Rb$_3$YTa$_2$O$_8$ in #164 by r²SCAN shifted to the HSE06 gap → real part of the refractive index at 589 nm with the electric field perpendicular to c 1.75, index of refraction along c at a wavelength of 589 nm 1.81
nitryl hexafluoroantimonate ((NO$_2$)SbF$_6$) in #65 by r²SCAN+rVV10 shifted to the HSE06 gap → refractive index along the a axis at 589 nm 1.42, refractive index for 589 nm light polarised parallel to the b-axis 1.67, index of refraction along c at a wavelength of 589 nm 1.43